DFT results

Crystal	System	Method	Mean 2D Young's modulus [N/m]
lithium scandium gallium sulfide (Li3ScGa2S6)	atomically thin sheet	PBEsol	18.77
BiSbTe3	atomically thin sheet	PET-MAD-S 1.6 (machine-learned potential)	41.64
lead selenide (PbSe)	atomically thin sheet	LDA	57.79
WSSe	atomically thin sheet	PET-OMAD-S (machine-learned potential)	127.7